Q: What does DFT-LDA give for Pt₂Ag (I4/mmm)?
A: The electronic DOS in a window of about ±0.2 eV centered on the Fermi energy is 1.172 states/eV per atom and the average band velocity magnitude at EF is 3.386 10⁵ m/s.

Task: estimate the DFT (PBEsol) result for V₆N (P-31m).
Answer: electronic DOS in a window of about ±0.2 eV centered on the Fermi energy 1.351 states/eV per atom